DFT results

[DFT-r2SCAN] AlAu3Mg2 (Cmmm): energy of formation = -0.5 eV/atom
[r2SCAN+U] NiAgAc2O6 (P2_1/c): states at the Fermi level per eV per atom of its element (Ag 4d) = 0.36, states at the Fermi level per eV per atom of its element (Ni 3d) = 0.14, states at the Fermi level per eV per atom of its element (Ac 6d) = 0.008, states at the Fermi level per eV per atom of its element (Ac 5f) = 0.005, states at the Fermi level per eV per atom of its element (O 2p) = 0.14
[DFT-r2SCAN] TaSi (P2_13): colour CIELAB (L*) = 76, colour CIELAB (a*) = -1, colour CIELAB (b*) = 3, colour CIELAB (C*) = 4
[DFT-r2SCAN] AlIn2ScO6 (R3): gap slope with pressure = 27.0 meV/GPa, computed gap slope with log volume = -5.04 eV, computed least direct gap slope with log volume = -5.04 eV, hydrostatic bulk modulus = 186 GPa
[DFT-r2SCAN] Au4Y3Si4 (Immm): reflectance (450 nm) = 50 %, reflectance (550 nm) = 51 %, reflectance (633 nm) = 49 %, reflectance (650 nm) = 49 %
[DFT-r2SCAN] RuMoV3 (C2/m): mean Bader basin volume (V) = 10.8 Å³, mean Bader basin volume (Mo) = 17.2 Å³, mean Bader basin volume (Ru) = 18.6 Å³
[r2SCAN+rVV10] C24H38N8O8 (P-1): electrons per atom (filled shells, N 2p) = 3.7, band centre from the valence band top (filled shells, N 2p) = -5.67 eV
[DFT-HSE06] ZnN2F2 (P-3m1): computed band gap = 7.4 eV
[DFT-r2SCAN] PdIrB (P2_1/m): elastic constant (C11) = 371 GPa, elastic constant (C12) = 217 GPa, elastic constant (C13) = 143 GPa, elastic constant (C22) = 268 GPa, elastic constant (C23) = 120 GPa, elastic constant (C33) = 418 GPa
[DFT-r2SCAN] Ga2NiHf (I4mm): interband ε2 (3 eV) = 19, interband ε2 (5 eV) = 12
[DFT-r2SCAN] ZnPt3Y2Ge4 (P-4m2): colour CIELAB (L*) = 73, colour CIELAB (a*) = 0.00, colour CIELAB (b*) = 0.00, colour CIELAB (C*) = 1
[DFT-r2SCAN] CaB2TeO6 (R-3): energy of formation = -2.3 eV/atom
[DFT-r2SCAN] Ga2SrGe2 (Pnma): mean Bader basin volume (Sr) = 20.7 Å³, mean Bader basin volume (Ga) = 19.7 Å³, mean Bader basin volume (Ge) = 27.2 Å³
[DFT-r2SCAN] AlCa3O (Pm-3m): bulk modulus = 55 GPa
[DFT-r2SCAN] Lu5Si3B (P6_3/mcm): colour CIELAB (L*) = 75, colour CIELAB (a*) = -1, colour CIELAB (b*) = 1, colour CIELAB (C*) = 1
[DFT-r2SCAN] AgYS2 (P-42_1m): bulk modulus = 71 GPa
[DFT-HSE06] Cs2TlCu2Cl6 (C2/m): computed band gap = 0.1 eV
[DFT-r2SCAN] Pt2GeSi (P21/m): states at the Fermi level per eV per atom of its element (Pt 5d) = 0.19, states at the Fermi level per eV per atom of its element (Ge 4s) = 0.073, states at the Fermi level per eV per atom of its element (Ge 4p) = 0.18, states at the Fermi level per eV per atom of its element (Si 3p) = 0.16
[DFT-r2SCAN] Ga2Au8Y (C2/m): interband ε2 (3 eV) = 9.4, interband ε2 (5 eV) = 5.9
[DFT-r2SCAN] Zn17ZrMg (R3m): field gradient Vzz (Mg) = 1.05 ×10²¹ V/m², field gradient's asymmetry (Mg) = 0.00, quadrupole coupling size (Mg) = 5.04 MHz, highest NQR line (Mg) = 1.51 MHz, field gradient Vzz (Zr) = 1.65 ×10²¹ V/m², field gradient's asymmetry (Zr) = 0.00
[DFT-r2SCAN] AlMoSb (I4mm): computed band gap = 0.0 eV
[DFT-HSE06] Ba4Eu4Zn3PtO15 (P63mc): computed least direct gap = 2.00 eV
[DFT-r2SCAN] ZrThN2Te (P2_1/m): electrons per atom (filled shells, N 2p) = 3.9, band centre from the valence band top (filled shells, N 2p) = -3.09 eV, electrons per atom (filled shells, Te 5s) = 1.7, band centre from the valence band top (filled shells, Te 5s) = -10.60 eV, electrons per atom (filled shells, Te 5p) = 4.6, band centre from the valence band top (filled shells, Te 5p) = -2.12 eV
[DFT-r2SCAN] NiAcSbH (P3m1): states at the Fermi level = 0.45 per eV per atom